We ran r2SCAN meta-GGA on BaZnGe [P6₃/mmc, no. 194] (remark: without LO-TO splitting) and found that its highest optical phonon frequency at Γ is 190 1/cm.
We ran MACE-MPA-0 (machine-learned potential) on YAuGe [P6₃mc, no. 186] (remark: without LO-TO splitting) and found that its highest optical phonon frequency at Γ is 189 1/cm.
We ran HSE06 hybrid DFT on dipalladium silicide [P-62m, no. 189] (remark: without LO-TO splitting) and found that its highest optical phonon frequency at Γ is 354 1/cm.
When W2Mo3 [I4/mmm] is calculated with r2SCAN meta-GGA (remark: without LO-TO splitting), the highest optical phonon frequency at Γ is 249 1/cm.
When Ta4C3Si [Pmm2] is calculated with DFT (PBEsol) (remark: without LO-TO splitting), the highest optical phonon frequency at Γ is 629 1/cm.
We ran r2SCAN meta-GGA on Cr₂InGaO₆ [Pm, no. 6] (lattice parameters set to Mo₂InGaO₆ values) (remark: doubtful: the cells may differ in a second way, such as a distortion that only some of them made, so their differences needn't come from the stated change; without LO-TO splitting) and found that its highest optical phonon frequency at Γ is 696 1/cm.
We ran BEEF-vdW on titanium trialuminide [Pmmm, no. 47] (remark: without LO-TO splitting) and found that its highest optical phonon frequency at Γ is 333 1/cm.
When Li4Sn2Se3STe2 [P1] is calculated with DFT (PBEsol) (remark: without LO-TO splitting), the highest optical phonon frequency at Γ is 394 1/cm.
When Cd5ZnSeS3Te2 [Cm] (-3% biaxial strain in the (010) plane) is calculated with Stillinger-Weber (force field) (remark: without LO-TO splitting), the highest optical phonon frequency at Γ is 418 1/cm.
We ran r2SCAN meta-GGA on rutile ruthenium oxide (ε_biax = +3% in the (110) plane) (remark: without LO-TO splitting) and found that its highest optical phonon frequency at Γ is 693 1/cm. In experiments on unstrained RuO2 (rutile, P42/mnm), the highest zone-centre phonon is 715 cm⁻¹ (B2g, highest of Raman-active modes only, Raman scattering).
We ran r2SCAN meta-GGA on LaRh2B2O [I4/mmm] (remark: without LO-TO splitting) and found that its highest optical phonon frequency at Γ is 605 1/cm.
We ran DFT (PBEsol) on La₂Ge₂Se [R-3m, no. 166] (sheared by +0.75% between the [0001] and [11-20] axes) (remark: without LO-TO splitting) and found that its highest optical phonon frequency at Γ is 202 1/cm.
We ran SevenNet-l3i5 (machine-learned potential) on V₄GaGe [P4/mmm, no. 123] (remark: without LO-TO splitting) and found that its highest optical phonon frequency at Γ is 295 1/cm.
We ran r2SCAN meta-GGA on Sr₂Ru₂NiIrAs₄ [C222, no. 21] (remark: without LO-TO splitting) and found that its highest optical phonon frequency at Γ is 276 1/cm.
We ran HSE06 hybrid DFT on ZrAlSe [P4/nmm, no. 129] (remark: without LO-TO splitting) and found that its highest optical phonon frequency at Γ is 384 1/cm.
We ran PET-OMAD-S (machine-learned potential) on HgZn₃Se₄ [P-43m, no. 215] (lattice parameters set to HgZn₃S₄ values) (remark: without LO-TO splitting) and found that its highest optical phonon frequency at Γ is 281 1/cm.
When Ba₂WO₅ [Pnma, no. 62] (+3% strain applied along the [001] axis) is calculated with DFT (PBEsol) (remark: without LO-TO splitting), the highest optical phonon frequency at Γ is 828 1/cm.
We ran HISS on TiRh₂Ga [I4/mmm, no. 139] (remark: without LO-TO splitting) and found that its highest optical phonon frequency at Γ is 267 1/cm.
When Y₃PdZn₂ [P-3m1, no. 164] is calculated with PET-OMAD-S (machine-learned potential) (remark: without LO-TO splitting), the highest optical phonon frequency at Γ is 168 1/cm.
When MoPt₂Au₂ [P-3m1, no. 164] (+2% strain applied along the [1-100] axis) is calculated with MACE-MPA-0 (machine-learned potential) (remark: without LO-TO splitting), the highest optical phonon frequency at Γ is 158 1/cm.
We ran rVV10 on Bi₂Sb₂SSeTe₄ [Cm, no. 8] (+2% strain applied along the [001] axis) (remark: without LO-TO splitting) and found that its highest optical phonon frequency at Γ is 190 1/cm.
We ran r2SCAN meta-GGA on KHClI [Pm, no. 6] (under 8 GPa) (remark: without LO-TO splitting) and found that its highest optical phonon frequency at Γ is 1099 1/cm.
We ran DFT (PBEsol) on B2 RhMg (remark: without LO-TO splitting) and found that its highest optical phonon frequency at Γ is 288 1/cm.
When HgZn₄STe₄ [R3m, no. 160] (+0.5% strain applied along the [1-100] axis) is calculated with PET-MAD-S 1.6 (machine-learned potential) (remark: without LO-TO splitting), the highest optical phonon frequency at Γ is 295 1/cm.